With SevenNet-0 (machine-learned potential), we obtain for FePtGa2 in P4/mmm a single-crystal elastic constant C44 of 25.73 GPa, a Poisson's ratio (Hill) of 0.407, a longitudinal sound velocity vl (polycrystalline) of 3.559 km/s, a speed of sound (shear waves, polycrystal) of 1.409 km/s and a ΘD (elastic) of 196.4 K.
Calculations on C12H10Cl2HgN2O4 in P-1 with LDA (remark: doubtful: it includes the strain energy of another functional's geometry) yield a formation energy from the elements of -0.44 eV/atom.
Calculations on Co2IrPd in P21/m with HSE06 yield a magnetization M of 1.26 μB/atom.
With r²SCAN, we obtain for Ta3Cu5 in P4/mmm (+2.4% biaxial strain in (001), no Poisson relaxation) (remark: doubtful) a strain-induced change in total energy of 18.88 meV atom⁻¹.
Calculations on Li2CeN2 in P-3m1 with TM yield a mean atomic volume of 11.9 A^3/atom.
Calculations on Sr2PbO4 in I4/mmm with PBEsol yield a directionally averaged hole effective mass (harmonic mean) of 1.406 mₑ.
With HSE06, we obtain for La4ScGa3O12 in P-1 a mean atomic volume of 12.2 A^3/atom.
With BEEF-vdW, we obtain for Ag7Au2 in I4/mmm (remark: doubtful) an electronic DOS in a window of about ±0.2 eV centered on the Fermi energy of 0.233 states/eV per atom.
With r²SCAN, we obtain for BaAgNaSe2 in Cmme an electron effective mass of 0.19 mₑ.
With RPA@r²SCAN, we obtain for Mg2WMoN4 in P-6m2 a formation energy from the elements of -0.98 eV/atom.
Calculations on Cd5SeTe4 in I-4 (strained +2.25% in shear between [110] and [001]) with r²SCAN yield an electron effective mass of 0.09 mₑ.
Calculations on WOCl2 in C2/m with HSE06 yield a calculated band-gap energy of 0.00 eV.
Calculations on PbZnS2O8 in P-3 with PBEsol yield a mean atomic volume of 12.5 A^3/atom.
Calculations on LuAgMo2O8 in P-3m1 (at 15 GPa) with N12-SX yield a calculated lowest direct bandgap of 4.071 eV. In experiments on LuAgMo2O8 (scheelite-type, I41/a) at ambient pressure, the band gap is 3.08 eV.
Calculations on ZnInPO in Pmc2_1 (under uniaxial strain of -2.25% in the [100] direction, other dimensions fixed) with CHGNet 0.3.0 (machine-learned potential) (remark: doubtful: it relaxed to a cell whose proportions differ from the given one's by over 8%) yield a strain-induced change in total energy of 2.352 meV atom⁻¹ and a σ (uniaxial, tension positive) of -1.855 GPa.
Calculations on W2MoTe6 in P-6m2 with r²SCAN+rVV10 yield a mean atomic volume of 26.7 A^3/atom.